First-principles data

hydroxylated rutile SnO₂(110) with 4.7 terminal and 4.7 bridging OH groups per nm², reaction O-H* + Ti(NMe2)4 → O-Ti(NMe2)3* + HNMe2 (first ligand exchange), slab model with a 1.29 nm² lateral cell / HSE06-D3(BJ)//r2SCAN+rVV10 (remark: r2SCAN+rVV10 missed its lab check on barriers; no saddle was found; sensitive to the slab's thickness; the barrier from the intact adsorbed state is unknown; the path ends above the lowest product, and the step's own rise may be far lower) / energetic span of the reaction path, desorption included (largest rise from any state to a later one): 0.64 eV
HZO (HfZrO₄) [#7], Cr_Hf center, polar orthorhombic phase, Hf and Zr in alternate (001) planes, charge -1, spin 3/2, about C1 symmetry, nucleus: Cr with 6 O at 1.94 to 2.21 Å, part of the defect and with the most spin / DD-PBE0 on HSE06 geometries (remark: transition-metal guests' couplings missed their lab check; the orbital term is left out, and may be large) / isotropic ⁵³Cr hyperfine coupling constant: 30.8 MHz / axial part (A∥ − A_iso)/2 of the ⁵³Cr hyperfine tensor: 1.62 MHz
gaseous AlMe2(OSiMe3), name: dimethyl(trimethylsiloxo)aluminium / G0W0@ωB97X-D3(BJ)//ωB97X-D3(BJ) (remark: not checked against measurements) / IE of occupied level 2, numbered from the top with degenerate levels merged: 10.4 eV / IE of occupied level 3, numbered from the top with degenerate levels merged: 10.5 eV / IE of occupied level 4, numbered from the top with degenerate levels merged: 11.9 eV / IE of occupied level 5, numbered from the top with degenerate levels merged: 12.3 eV / IE of occupied level 6, numbered from the top with degenerate levels merged: 13.5 eV / IE of occupied level 7, numbered from the top with degenerate levels merged: 13.8 eV
substitutional Cu on Ir sites at the IrAl(110)/O-terminated α-quartz SiO₂(0001) coincidence interface, one solute atom per 1.27 nm², with SiO₂ strained 1.4% and -0.6% to fit a 10:6 surface-cell match at 0° rotation / PBEsol (remark: the same calculation in r2SCAN missed its lab check; an idealized interface, with no sites tried inside the SiO2; the partner has distorted; the conductor would break within itself first; the fracture surfaces are metastable; the bare oxygen-rich face may have a lower form) / Rice-Wang ΔW_sep per solute, solute retained on the cleaved IrAl surface (< 0 embrittling): 0.17 eV
monoclinic HfO2 [P21/c], In on Hf's site next to Sn on Hf's site, charge -1, atom: Sn with 7 O at 2.04 to 2.43 Å, part of the defect / r2SCAN ΔSCF (remark: such values missed their lab check, which had only other elements) / Sn 3d binding energy minus that of tin substituting for hafnium in charge state 0: -0.23 eV / initial-state Sn 3d binding-energy shift with respect to the Sn_Hf defect with charge 0: -0.24 eV / final-state contribution to the Sn 3d core-level shift relative to Sn on the Hf site in charge state 0: 0.01 eV
perovskite compound KNbO₃, (110) film at +2% biaxial strain, space group Cm, pseudocubic axes a ≤ b, single domain at 0 K and fixed strain / r2SCAN+rVV10 with its own Born charges and ε∞ (remark: this method missed its lab check; functionals disagree over twofold along one direction; functionals give different space groups; the cell is polar, so this may be a frozen ferroelectric's response; one mode may be slightly unstable) / ε_a(0): 36.6 / static permittivity ε_b: 36.6 / static relative permittivity along the c axis: 20.5
C_O with added H near the a-Al₂O₃/a-InGa₃Zn₂O₈ interface, a-InGa₃Zn₂O₈ side of interface 1, d = 1.0 Å / r2SCAN (remark: one site in one model; not checked against measurements) / detachment energy of hydrogen as a free atom, with the charge state staying at -1: 4.24 eV
GeS₂ (amorphous), one Ne atom, energetically preferred site in one glass model, centered 3.21 Å from the nearest atom of the unperturbed network, closest approach Ne–S at 3.21 Å / PBE0-D3(BJ) on r2SCAN+rVV10 geometries (remark: not checked against measurements; a learned potential made the glass) / energy of solution from the gas phase (negative if energetically favourable): -0.06 eV
I adsorbed on clean Ru(0001), coverage 1.3 nm⁻², reaction I(g) → I(surface), periodic surface cell, 0.76 nm² in area / RPBE//r2SCAN+rVV10 (remark: r2SCAN+rVV10 missed its lab check) / mean reaction energy between zero coverage and this coverage: -2.87 eV
zinc-blende GeSi [F-43m], Au on Si's site, ordered model, charge +1, no free-carrier scattering, 1e20 defects/cm³, 300 K, relaxation-time approximation / PBEsol (partly with r2SCAN force constants) + T-matrix and Boltzmann transport (remark: the same calculation in r2SCAN missed its lab check on dopants that give free carriers; rough, as its electronic state depends on the k-points; the real, disordered material conducts heat much less well; the force constants are rough) / frequency at which the cumulative κ_L reaches 50% of its total: 2.9 THz / mean free path below which phonons carry 50% of the heat: 46 nm
amorphous indium zinc oxide with an atomic In:Zn ratio of 1:5, O atom (bonded to 2 In and 2 Zn; 3.12 Å from the defect) at an O vacancy holding one H (charge -1; as H on metal; the missing O was bonded to 1 In and 3 Zn; nearest metals Zn at 1.8 Å, Zn at 2.0 Å, Zn at 2.2 Å, In at 2.7 Å and Zn at 3.0 Å) / r2SCAN (remark: not checked against measurements; a learned potential made the glass; it may ionize in a larger cell; metals trap two of the electrons, and in HSE06 such forms are almost never as stable as charge +1; includes a lasting rearrangement of the glass; without the cell's charged background, about 0.2 eV higher per unit of positive charge; with the core hole its sign may differ) / initial-state chemical shift of the O 1s binding energy from its mean in the defect-free film: 0.41 eV / O 1s binding energy shift in the initial-state approximation, relative to the same atom without the defect: 0.13 eV
surface reaction cyclo[C(CH₃)(SiCl₃)CHCHCHCH]* → (MeCp)* + SiCl₃* on the Sc/Si-terminated ScSi(010) slab, axes labelled so that c < a < b / rev-vdW-DF2 (remark: this method missed its lab check; the path may rise further; the barrier may be far too high, as the path may not begin at the reactant's lowest pose; only an estimate, as no saddle converged) / energy barrier for the surface reaction from the adsorbed initial state: 0.26 eV / transition-state energy relative to the gas-phase reactant: -1.22 eV
a Si vacancy near the interface of SiO2 on 4H-SiC(1-100), 1.9 Å into the 4H-SiC from interface 1, at a site bonded to 4 C / TASK (remark: one site in one model; the defect moves or rebonds away from this site; its rebonding leaves an atom further out short of a bond; a broken-symmetry spin state; the same calculation in HSE06 missed its lab check) / trap energy E_T − E_V for the +1/0 transition, with E_V of 4H-SiC: 1.50 eV
hexagonal La2O3 [P-3m1], Y on La's site next to interstitial H, charge -1, Cs symmetry, local vibrational mode: the 3rd highest of 4 / RPBE at r2SCAN's lattice / vibrational wavenumber in the harmonic approximation using a cell with 70 sites and a single k point: 734 cm⁻¹
gas-phase dissociation AsMe2(NiPr2) → AsMe2 + NiPr2 / B2GP-PLYP-D3(BJ)//ωB97X-D3(BJ) (remark: not checked against measurements) / dissociation energy at 0 K: 2.38 eV
a single Sb adatom on Hf(0001) / transition-state theory on r2SCAN+rVV10 with PBEsol's prefactor (remark: this method missed its lab check on barriers; the slab's magnetism may be an artefact) / hopping rate per path in the easiest direction at 25 °C: 2.6e+10 s⁻¹ / hopping rate per path in the easiest direction at 100 °C: 5.9e+10 s⁻¹
near-interface V_O plus N for SiO₂ on Si(001) (interface model 3), a-SiO₂ side of interface 1, d = 5.6 Å / HISS (remark: one site in one model; not checked against measurements) / energy of the passivation reaction with respect to free N₂ molecules, for a Fermi level at the center of the Si bandgap (negative values exothermic): -1.68 eV / ΔE_rxn for passivation (NH₃ in, 3/2 H₂ out, E_F at Si midgap, neg. = exothermic): -0.45 eV
Mo in place of one Si atom 2.3 Å below the Mo/Si-terminated tetragonal MoSi2(110) surface / RPBE on rescaled rev-vdW-DF2 geometries (remark: the same calculation in rev-vdW-DF2 missed its lab check on pure metals) / energy to replace one silicon atom with molybdenum using the elemental solids as reservoirs: 2.18 eV / ΔE_seg (this site minus the equivalent site at 4.5 Å depth): -0.82 eV
O/TiC(100) (single adatom, bare surface) / rev-vdW-DF2 (remark: not checked against measurements) / adsorption energy relative to the free atom (negative = bound): -5.628 eV
bare Pt(111), reaction Pt(MeCp)Me3 → C9H15Pt* + H* (dissociative adsorption), 1.07 nm² cell / r2SCAN+rVV10 (remark: its electronic state is in doubt) / Bader net atomic charge on the reacting C atom, transition state: -0.09 e / Bader net atomic charge on the reacting H atom, transition state: 0.09 e
monoclinic (P21/c) ZrO2 with Ca on 3.12% of the cation sites and Nb on 6.25% of the cation sites, stress-free, one quasi-random Zr29Nb2CaO64 cell / r2SCAN+rVV10 / average bond length l_av of Nb: 2.048 Å
the reaction cyclo[C(CH3)CH2CH2CHCH]* → MeCpH* + H* on Si-terminated HfSi(210) (axes b < c < a), MeCpH: 1-methylcyclopentadiene / optB88-vdW//rev-vdW-DF2 (remark: the same calculation in rev-vdW-DF2 missed its lab check) / energy barrier for the surface reaction from the adsorbed initial state: 0.58 eV
CH3CCH2 adsorbed on Al-terminated NiAl(100) / rev-vdW-DF2 (remark: this method missed its lab check) / E_form using CH₄ gas and H₂ gas as references: 1.78 eV
tetragonal hafnium silicate (HfSiO₄) [#141], Co_Hf center, charge -1, spin 2, about C2v symmetry, nucleus: Si with 4 O at 1.63 to 1.64 Å, 3.61 Å from the atom with the most spin, mean of 2 alike / r2SCAN on HSE06 geometries (remark: the isotropic part lacks core polarization) / ²⁹Si isotropic hyperfine coupling constant: -3.84 MHz / axial component b of the ²⁹Si hyperfine tensor (A∥ = a + 2b): -0.83 MHz